Calculated properties

- Ca2SiGeO6 in Fm-3m: r²SCAN+D3(BJ) highest Gamma-point phonon wavenumber of the calculated cell 931.8 cm^-1
- Pt4NiHg in P4/mmm: SevenNet-0 (machine-learned potential) highest Gamma-point phonon wavenumber of the calculated cell 207.1 cm^-1
- Ca2PtFeN in P4/mmm: MACE-MPA-0 (machine-learned potential) highest Gamma-point phonon wavenumber of the calculated cell 652.6 cm^-1
- lithium arsenide (Li3As) in Fm-3m: DFT (PBEsol) highest Gamma-point phonon wavenumber of the calculated cell 446.7 cm^-1
- ordered HfTe0.5Se0.5 in Pc: DFT (r2SCAN) highest Gamma-point phonon wavenumber of the calculated cell 219.3 cm^-1, energy relative to the composition-weighted average of HfSe and HfTe in their I41md forms 62.50 meV/atom
- ordered Mg0.25Cd0.75F2 in Immm: DFT (PBEsol) highest Gamma-point phonon wavenumber of the calculated cell 472.5 cm^-1, energy relative to the composition-weighted average of MgF2 and CdF2 in their P42/mnm forms 15.75 meV/atom
- NaZr2N3 in P-3m1: DFT (r2SCAN) highest Gamma-point phonon wavenumber of the calculated cell 666.8 cm^-1
- Cu3AuF8 in C2/m: r²SCAN+D3(BJ) (remark: not the ground state) highest Gamma-point phonon wavenumber of the calculated cell 545.6 cm^-1, largest on-site spin moment 0.781 Bohr magnetons, energy relative to the composition-weighted average of AuF2 and CuF2 in their Cmce forms 7.136 meV/atom
- stannic oxide (SnO2) in Pbca: DFT (r2SCAN) highest Gamma-point phonon wavenumber of the calculated cell 739.5 cm^-1
- IrPtO4 in Cmmm: MACE-MPA-0 (machine-learned potential) highest Gamma-point phonon wavenumber of the calculated cell 629.9 cm^-1
- YZrIr2Ga in F222: MACE-MPA-0 (machine-learned potential) highest Gamma-point phonon wavenumber of the calculated cell 233.0 cm^-1
- InBiS2 in C2/m, at 2 GPa: SevenNet-l3i5 (machine-learned potential) highest Gamma-point phonon wavenumber of the calculated cell 364.4 cm^-1
- ordered Ga0.625Al0.375As in Amm2: hybrid DFT (HSE06) highest Gamma-point phonon wavenumber of the calculated cell 376.6 cm^-1
- ZnInAlSe2S2 in C2: PET-OMAD-S (machine-learned potential) highest Gamma-point phonon wavenumber of the calculated cell 429.5 cm^-1, energy relative to the composition-weighted average of ZnInAlS4 and ZnInAlSe4 in their I-4 forms 3.496 meV/atom
- Sc2HfN2 in Immm: PET-OMat-S (machine-learned potential) highest Gamma-point phonon wavenumber of the calculated cell 517.6 cm^-1
- Au2InGaTe4 in P1: r²SCAN+D3(BJ) highest Gamma-point phonon wavenumber of the calculated cell 238.6 cm^-1
- K2AlGaS4 in C2: DFT (r2SCAN) highest Gamma-point phonon wavenumber of the calculated cell 474.4 cm^-1, energy relative to the composition-weighted average of KAlS2 and KGaS2 in their C2/c forms 2.299 meV/atom
- Mg2OS in I-42d: HISS highest Gamma-point phonon wavenumber of the calculated cell 504.4 cm^-1
- HfNb3Ru2 in P4/mmm: MACE-MPA-0 (machine-learned potential) highest Gamma-point phonon wavenumber of the calculated cell 221.9 cm^-1, energy relative to the composition-weighted average of Hf2Ru and Nb2Ru in their P4/mmm forms 105.7 meV/atom
- CdO in P3221, on the lattice of HgO: HSE06+D3(BJ) highest Gamma-point phonon wavenumber of the calculated cell 426.6 cm^-1
- Ca2TaO3 in C2/m: DFT (r2SCAN) highest Gamma-point phonon wavenumber of the calculated cell 521.8 cm^-1
- Rb4H2O2BrCl in Pm: DFT (r2SCAN) highest Gamma-point phonon wavenumber of the calculated cell 3769 cm^-1, energy relative to the composition-weighted average of Rb2HOBr and Rb2HOCl in their P21/m forms 2.221 meV/atom
- Ti3Hf in P63/mmc: PET-MAD-S 1.6 (machine-learned potential) highest Gamma-point phonon wavenumber of the calculated cell 227.7 cm^-1
- SnPbCdO2Cl2 in Cm: BEEF-vdW highest Gamma-point phonon wavenumber of the calculated cell 434.2 cm^-1
- Co4Al2InGe in Pmmm: hybrid DFT (HSE06) (remark: doubtful) highest Gamma-point phonon wavenumber of the calculated cell 310.9 cm^-1
- TaNb3Ni4Ga4 in P-43m: hybrid DFT (HSE06) highest Gamma-point phonon wavenumber of the calculated cell 277.6 cm^-1, energy relative to the composition-weighted average of TaNiGa and NbNiGa in their F-43m forms -0.187 meV/atom
- KNaCd2As2 in P4mm: DFT (r2SCAN) highest Gamma-point phonon wavenumber of the calculated cell 179.5 cm^-1
- Be6TeO5 in P31m: DFT (LDA) highest Gamma-point phonon wavenumber of the calculated cell 827.5 cm^-1
- Ti3RuNiCu in P4mm: PET-OMat-S (machine-learned potential) highest Gamma-point phonon wavenumber of the calculated cell 295.7 cm^-1
- Cs3RbNi2O4 in Amm2: hybrid DFT (HSE06) highest Gamma-point phonon wavenumber of the calculated cell 843.8 cm^-1, largest on-site spin moment 1.461 Bohr magnetons, energy relative to the composition-weighted average of Cs2NiO2 and Rb2NiO2 in their I4/mmm forms 6.097 meV/atom
- NaAlPoTe in Ima2: r²SCAN+D3(BJ)-ATM highest Gamma-point phonon wavenumber of the calculated cell 330.2 cm^-1
- ZnCdC2N4 in P2/m: DFT (PBEsol) highest Gamma-point phonon wavenumber of the calculated cell 2057 cm^-1, energy relative to the composition-weighted average of CdCN2 and ZnCN2 in their R-3m forms 17.35 meV/atom